Calculated properties

Formula & Space group & System & Method & Result \\
\hline
hexagonal YGaO3 & No. 185 & rhodium dopant on a gallium site (RhGa), site fraction 1/6 & DFT (PBEsol) & substitution energy 4.74 eV \\
ScAlSe3 & Cmc21 & - & r2SCAN+D3(BJ) & mean electron effective mass 0.63 m_e \\